Simulation summary

C18H10Cd2N4O12 (space group C2/m, No. 12) / r2SCAN+rVV10 / distance between the nearest oxygen and hydrogen atoms: 0.98 angstrom / distance between the nearest carbon and hydrogen atoms: 1.08 angstrom / distance between the nearest carbon and oxygen atoms: 1.24 angstrom / distance between the nearest carbon and nitrogen atoms: 1.33 angstrom / distance between the nearest cadmium and oxygen atoms: 2.39 angstrom
LaAs2P (space group Pm) / DFT (r2SCAN) / distance between the nearest arsenic and phosphorus atoms: 2.29 angstrom / shortest As–As bond length: 2.56 angstrom / distance between the nearest lanthanum and phosphorus atoms: 2.98 angstrom
KCu3F6 (space group P1, No. 1) / DFT (r2SCAN) / distance between the nearest copper and fluorine atoms: 1.90 angstrom / distance between the nearest potassium and fluorine atoms: 2.52 angstrom
MnBO3 (space group P-1, No. 2) / r2SCAN+U / distance between the nearest boron and oxygen atoms: 1.37 angstrom / distance between the nearest manganese and oxygen atoms: 1.91 angstrom